Simulation summary

Calculations on a freestanding NW (wire axis ∥ [110], D = 0.43 nm) of Mo₃Si (space group Pm3̄n) (7 atoms per repeat, as Mo5Si2) with PBEsol on rescaled r2SCAN geometries (remark: not checked against measurements) yield an excess energy over the bulk crystal (0 K, surplus atoms referred to diamond Si) of 2.583 eV/atom and an excess energy per nominal surface area (0 K, surplus atoms referred to diamond Si) of 3.11 J/m².